[r²SCAN] Hf6NiRu5 (Immm): DOS at EF with SOC = 0.23 per eV per atom, cohesive energy Ec including the spin-orbit interaction = 6.70 eV/atom
[r²SCAN] Y2Au3ZnAl4 (P-4m2): DOS at EF with SOC = 0.37 per eV per atom
[r2SCAN+rVV10] Y6Te5S (C2/m): DOS at EF with SOC = 0.17 per eV per atom
[r2SCAN+rVV10] La4B4ICl4 (C2/m): DOS at EF with SOC = 0.07 per eV per atom